| crystal | symmetry | functional | result |
|---|---|---|---|
| NiRh3Ga | Cmcm | r2SCAN with spin–orbit coupling | anisotropy field 3.1 T; hardness parameter κ 2.58 |
| Th2Fe17H3 | R-3m | r2SCAN with spin–orbit coupling | anisotropy field 11 T |
| CrNi5As | P4/mmm | r2SCAN with spin–orbit coupling | anisotropy field 2.7 T |
| CrRuPt2 | P4/mmm | r2SCAN with spin–orbit coupling | anisotropy field 3.9 T; hardness parameter κ 2.41; theoretical limit of the magnetic energy product (BH)_max 22 kJ/m³ |